the aqueous equilibrium [WO3(H3SiO4)]⁻ + H4SiO4 + H2O ⇌ [WO2(H3SiO4)2(OH)(H2O)]⁻ (ligand, in any protonation state: silicate) was studied in PBE0-D3(BJ)/SMD//B3LYP-D4 with 12 explicit outer waters (remark: not checked against measurements, and ωB97M-V/SMD's mean absolute error on binding constants is 2.5 log units), where its log K_eq at 25 °C equals -5.2. A Sc–Li defect pair (Sc_Hf–Li_i) in m-hafnium dioxide (charge 0, atom: Sc with 7 O at 2.07 to 2.37 Å and 1 Li at 2.36 Å, part of the defect) was studied in PBEsol ΔSCF on r2SCAN geometries (remark: such values missed their lab check, which had only other elements), where its Sc 2p BE shift referenced to the scandium-on-hafnium defect with charge -1 equals 0.13 eV. Within r2SCAN on HSE06 geometries, a Fe–O defect pair (Fe_Ga–O_N) in GaN (gallium(III) nitride) (charge +1, spin 5/2, about Cs symmetry, nucleus: Ga with 4 N at 1.94 to 1.96 Å, 3.18 Å from the atom with the most spin, mean of 2 alike) is found to have a nuclear quadrupole coupling constant (NQCC) of gallium-69 of 6.57 MHz and a Voronoi spin population of the atom of 0.011 electrons. Within r2SCAN+rVV10//rev-vdW-DF2, Cl transfer to the surface (Si2Cl6* → SiCl2SiCl3* + Cl*) on the Si-terminated NbSi2(10-12) slab with a preadsorbed I layer of 5.2 atoms nm⁻² (1.53 nm² cell) (remark: the same calculation in rev-vdW-DF2 missed its lab check on clean surfaces' barriers; DFT didn't follow the whole path) is found to have an E_TS − E_IS, with the adsorbed reactant as initial state of 1.34 eV and an energy of the activated complex relative to the reactant in the gas phase of 0.73 eV.